Computed values

CHGNet 0.3.0 (machine-learned potential) run on NbO8Ta2V in #65, biaxially strained by -1% in the (010) plane finished: energy relative to the unstrained structure = 2.808 meV/atom, mean biaxial stress (tension positive) = -3.866 GPa
DFT (PBEsol) run on AgGeY in #189, [11-20] axis strained uniaxially by -1% finished: energy relative to the unstrained structure = 0.790 meV/atom, σ_uniaxial (tensile > 0) = -1.301 GPa
rigid-ion Morse (force field) run on cubic O3SrTi, [001] axis strained uniaxially by +2% finished: energy relative to the unstrained structure = 2.418 meV/atom, σ_uniaxial (tensile > 0) = 3.142 GPa
MACE-MPA-0 (machine-learned potential) run on ordered Si0.5Ge0.5 in #51, biaxially strained by +2% in the (010) plane finished: energy relative to the unstrained structure = 8.671 meV/atom, mean biaxial stress (tension positive) = 3.105 GPa
RPBE run on InGaPAs in R3m, +1.5% biaxial strain in the (0001) plane finished: energy relative to the unstrained structure = 4.149 meV/atom, mean biaxial stress (tension positive) = 1.778 GPa
DFT-LDA run on As2GaIn2P in #8, biaxially strained by +2% in the (001) plane finished: energy relative to the unstrained structure = 6.653 meV/atom, mean biaxial stress (tension positive) = 2.110 GPa
PET-OMat-S (machine-learned potential) run on thortveitite-type As2Mg2O7, [100] axis strained uniaxially by +1% finished: energy relative to the unstrained structure = 0.368 meV/atom, σ_uniaxial (tensile > 0) = 0.967 GPa
PBE+D3 run on Ge2CO2, sheet, +3% biaxial strain in its plane finished: energy relative to the unstrained structure = 18.39 meV/atom, mean in-plane stress (σxx + σyy)/2 (negative in compression) = 4.688 N/m
PET-OMat-S+D3(BJ) (machine-learned potential) run on Sb2SeTe2 in #160, [11-20] axis strained uniaxially by +1% finished: energy relative to the unstrained structure = 0.384 meV/atom, σ_uniaxial (tensile > 0) = 0.411 GPa
PBE+D3(BJ) run on Ga3AlSb4 in P3m1, +1.5% shear strain between [1-100] and [11-20] finished: energy relative to the unstrained structure = 0.636 meV/atom, stress in shear = 0.456 GPa
DFT (PBEsol) run on ordered Ta1.5Nb0.5O5 in #38, (001) biaxial strain, ε∥ = -3.6%, ε⊥ = 0 finished: energy relative to the unstrained structure = 28.67 meV/atom, mean biaxial stress (tension positive) = -7.503 GPa
DFT (PBEsol) run on HgCd2S2Se in P3m1, -2.4% biaxial strain in the (0001) plane finished: energy relative to the unstrained structure = 9.251 meV/atom, mean biaxial stress (tension positive) = -2.281 GPa